{"formula": "Al3Ni2", "sg": "No. 164", "case": "hafnium diffusion by exchange with a vacancy, replacing aluminum, with an aluminum-site vacancy as its partner", "xc": "r2SCAN", "remark": "not checked against measurements; the host rearranges differently round the pair and the lone vacancy; in the lowest pair an atom of Ni has filled the Al vacancy and left its own site empty", "solute–vacancy binding enthalpy at 0 K (positive when the pair is bound) [eV]": 0.73}
{"formula": "interstitial F in a stack of monoclinic HfO2(001) between TiN(111) electrodes", "case": "1.3 Å from the electrode's outer plane at interface 1, 6.3×10¹³ per cm²", "xc": "LAK", "remark": "one site in one model; not checked against measurements", "defect formation energy at the electrode Fermi level, referenced to F2 molecules [eV]": -4.50}